{"formula": "intermetallic CuCoPtNi", "sg": "Pmmm, orthorhombic", "xc": "DFT (LDA)", "ρ [g/cm3]": 13.51, "mean NN distance [angstrom]": 2.529, "cell length a [angstrom]": 3.562, "unit-cell parameter b [angstrom]": 3.592, "c [angstrom]": 3.615, "average nearest-neighbor distance at the 12-coordinate Cu site [angstrom]": 2.538}
{"formula": "cubic perovskite KSnI3", "xc": "DFT-r2SCAN", "V/N [Å^3/atom]": 48.1}
{"formula": "ZnAl2SnO6", "sg": "P-3m1", "case": "+1% biaxial strain in the (0001) plane", "xc": "SevenNet-l3i5+D3(BJ) (machine-learned potential)", "V/N [Å^3/atom]": 11.2}
{"formula": "intermetallic LaLi", "sg": "Pm-3m, cubic", "xc": "DFT-PBEsol", "ρ [g/cm3]": 4.377, "mean NN distance [angstrom]": 3.300, "cell length a [angstrom]": 3.811, "average nearest-neighbor distance at the 8-coordinate Li site [angstrom]": 3.300}